DFT results

Q: What does r2SCAN meta-GGA give for tetragonal Mn3Fe3Sn2N2 [P-4m2]?
A: The total magnetic moment per atom is 1.50 μ_B/atom.

Task: estimate the DFT-LDA result for orthorhombic HfSi2O6 [C222].
Answer: calculated density 3.661 g/cm3, nearest-neighbor distance averaged over all atoms 1.648 angstrom, unit-cell edge length a 5.156 angstrom, lattice parameter b 9.770 angstrom, cell length c 5.954 angstrom and average of the 4 shortest interatomic distances from the Hf site 1.917 angstrom